With MACE-MPA-0 (machine-learned potential), we obtain for orthorhombic SnCo₅As₂ [Immm, orthorhombic] a VRH shear modulus G of 41.30 GPa, an isotropic Young's modulus in the Voigt–Reuss–Hill (VRH) scheme of 113.8 GPa, a ν_VRH of 0.378, a longitudinal wave velocity of the polycrystalline aggregate of 4.926 km s⁻¹, a transverse acoustic velocity v_T in polycrystalline form of 2.181 km s⁻¹ and a θ_D from the mean sound velocity of 308.1 K. With r²SCAN+rVV10, we obtain for monoclinic PdSiSe₃ [C2/m, monoclinic] (under uniaxial strain of -1% in the [100] direction) an a of 14.47 Å, a unit-cell parameter b of 3.582 Å, a c-axis lattice parameter of 9.524 Å, a D_calc of 5.183 g/cm³, an average nearest-neighbor distance ⟨d_NN⟩ of 2.322 Å and a smallest first-neighbour distance of silicon of 2.281 Å. With GW (G0W0 from PBE), we obtain for Cs2SrZn2S4 [C2/m] a calculated energy band gap of 3.84 eV. With r²SCAN, we obtain for rhombohedral Fe₃Si₂ [R-3m, rhombohedral] a density of electronic states g(E) within roughly 0.2 eV on either side of the Fermi level of 0.555 states/eV per atom, a spin polarization near E_F of -12.65 % and a maximum site-projected spin moment of 2.050 μ_B. With r²SCAN, we obtain for monoclinic Ni₄La₂Sb₂CN [C2/m, monoclinic] (under uniaxial strain of -1.5% in the [010] direction) a calculated energy band gap of 0.00 eV. Calculations on rhombohedral MgLi₂C₂O₆ [R-3, rhombohedral] with rSCAN yield an effective mass of electrons of 1.82 m0. Calculations on rhombohedral ordered Mg₀.₇₅Zn₀.₂₅S₀.₂₅Te₀.₇₅ [R3m, rhombohedral] with GGA-PBEsol yield a D_calc of 3.953 g/cm³, an average nearest-neighbor distance ⟨d_NN⟩ of 2.526 Å, an a of 8.737 Å, a c-axis lattice parameter of 10.54 Å and an average Mg-site bond length (4 nearest neighbors) of 2.698 Å. With HSEsol, we obtain for trigonal ZnCoBa₂O₂S₂ [P3m1, trigonal] ((0001)-plane biaxial strain: +1.2%) a maximum site-projected spin moment of 2.590 μ_B. With r²SCAN, we obtain for trigonal Co₂RuHf₃ [P-3m1, trigonal] a net magnetization of 0.33 μB/atom. Calculations on orthorhombic GaRhZr [Pnma, orthorhombic] with GGA-PBEsol yield a density of electronic states g(E) within roughly 0.4 eV on either side of the Fermi level of 0.613 states/eV per atom and a relative energy E_rel (reference: P-62m structure) of 34.40 meV atom⁻¹. With r²SCAN, we obtain for Al4SnSiSe2 [I-4] a hole effective mass m_h* harmonically averaged over directions of 0.491 m0. With GGA-PBEsol, we obtain for half-Heusler BiNiY ((001)-plane biaxial strain: -2%) (remark: without LO-TO splitting) an ω_max(Γ) of 199 cm⁻¹.